Simulation summary

[DFT-HSE06] Zn2AsBr in Pna21: calculated lowest direct bandgap = 2.29 eV, bandgap calculated with spin–orbit coupling (SOC) = 2.23 eV
[DFT-HSE06] ClO₄TeV in P2₁: calculated lowest direct bandgap = 3.10 eV
[DFT-r2SCAN] Cu₂Lu₅Pd₂(1 1 0) in I4/mmm: work function Φ = 3.38 eV
[r²SCAN+rVV10] KNbTe₂ in P6₃/mmc, elements: metals: minimum site-exchange energy of two unlike atoms = 4.25 eV
[DFT-HSE06] ScGaAl2N4 in Cmc21: heat of formation = -1.29 eV per atom
[DFT-r2SCAN] N₂NbSc in P6₃/mmc, neutral vacancy on the nitrogen sublattice: net magnetic moment of the vacancy supercell relative to the pristine supercell = 0.85 Bohr magnetons
[r²SCAN+rVV10] F₈NbTl in P-1: bulk modulus = 14 GPa
[DFT-r2SCAN] As₃La₂NaPt₃ in R-3c, neutral vacancy on the lanthanum sublattice, La-rich: formation energy E_f = 5.76 eV
[DFT-r2SCAN] ordered Ti₃Ge₀.₅Si₀.₅(1 0 1) in P-4: surface energy σ = 1.99 J m-2
[DFT-r2SCAN] AgHoO₂ in P6₃/mmc: mass per unit volume = 7.82 g/cm³
[DFT-r2SCAN] GaNi₁₅Sb₂W₂ in R-3m: G = 81 GPa, Young's modulus of elasticity = 216 GPa
[the study of a defect in HSE06 (with r²SCAN+rVV10's lattice and size correction)] ordered Mg₀.₅Cd₀.₅S in I-42d, chlorine on the sulfur site: E_A − E_VBM of the defect (HSE06) = 3.26 eV
[DFT-r2SCAN] scheelite dysprosium orthovanadate (remark: 4f moments left out): magnetization M = 0.00 Bohr magnetons per atom
[DFT-r2SCAN] Gd₁₆O₃₉Si₈ in P1: bulk modulus = 129 GPa
[the study of adsorption in HSE06+D4 (starting from r²SCAN's structures)] NO₂SmTi(0 1 0) in Pc: HSE06-D4 adsorption energy of CO = -0.51 eV
[DFT-PBEsol] HfRe(2 2 1) in Pm-3m: surface energy σ = 3.02 J m-2
[r²SCAN+rVV10] arsenic sesquisulfide(1 0 0) in Fd-3m: surface energy σ = 0.10 J m-2
[DFT-r2SCAN] Ta3Co2Au3 in P2/m: mass per unit volume = 16.22 g/cm³, E_hull (compound itself excluded from the hull) = 105 meV atom⁻¹, cohesive energy = 5.49 eV per atom, N(E_F) = 0.50 per eV per atom
[DFT-r2SCAN] CoGeSb in P2₁/c: V/N = 17.5 Å^3/atom
[DFT-r2SCAN] Li7Hf14N18 in P-31m: magnetization M = 0.00 Bohr magnetons per atom
[DFT-r2SCAN] Hg₅La₂Pd₃(0 1 1) in Ibam: work function Φ = 3.59 eV
[r²SCAN+U+rVV10] CaNi₃O₆ in P6₃/m: mass per unit volume = 4.48 g/cm³, E_hull (compound itself excluded from the hull) = 27 meV atom⁻¹
[DFT-r2SCAN] C₁₆Si₁₅Ti in P3m1: G = 178 GPa, Young's modulus of elasticity = 422 GPa
[DFT-r2SCAN] B₂GaMn₂(1 1 1) in Cmmm: work function Φ = 4.71 eV
[DFT-HSE06] Hf8O15F2 in P-1: calculated lowest direct bandgap = 5.79 eV
[DFT-r2SCAN] Se₂Te in C2: heat of formation = -0.01 eV per atom
[DFT-r2SCAN] SeTeTlY in R3m: mass per unit volume = 6.49 g/cm³, E_hull (compound itself excluded from the hull) = 11 meV atom⁻¹, cohesive energy = 4.18 eV per atom
[DFT-r2SCAN] YGe3 in Cmcm: mass per unit volume = 6.16 g/cm³, E_hull (compound itself excluded from the hull) = 43 meV atom⁻¹, cohesive energy = 4.41 eV per atom, N(E_F) = 0.30 per eV per atom
[DFT-r2SCAN] Ba₂₅O₃₂Ra₇ in Pm-3m: hydrogenic donor binding energy = 1.0 meV, donor Bohr radius = 60.0 Å, ε_static (point-charge screening) = 120.1
[DFT-r2SCAN] CuZnSc2GaO6 in P21/m: heat of formation = -2.59 eV per atom
[r²SCAN+rVV10] Br₂ClPr in P2₁/m: mass per unit volume = 4.89 g/cm³, E_hull (compound itself excluded from the hull) = -1 meV atom⁻¹
[a hydrogen-like model (on r²SCAN+rVV10's band mass)] BeCN₂ in Cmc2₁, hydrogen interstitial (remark: a hydrogen-like estimate): donor level below the CBM = 0.13 eV, depth of the defect's deepest level from the nearer band edge = 0.13 eV